First-principles data

When the reaction Ru(EtCp)* + O* → Ru(cyclo[C(CHCH3)CHCHCHCH])* + OH* on Ru(0001) is calculated with RPBE//rev-vdW-DF2 (remark: this method puts whole depositions too far uphill), the reaction energy with each species adsorbed separately is 1.54 eV.
When decomposition of adsorbed Mo(CO)₆ to adsorbed Mo(CO)₅ and adsorbed CO on the Mo(110) surface is calculated with optB88-vdW//rev-vdW-DF2 (remark: this method puts whole depositions too far uphill), the reaction energy with each species adsorbed separately is -1.05 eV.